Calculated properties

Hf1 N2 Zn1 [P3m1, No. 156] (start: r²SCAN) was studied in G0W0@r²SCAN, where its minimum over k of Ec(k) − Ev(k) in r2SCAN-based G0W0 equals 3.65 eV and its lowest direct bandgap relative to the fundamental bandgap (one-shot GW from r2SCAN) equals 0.29 eV.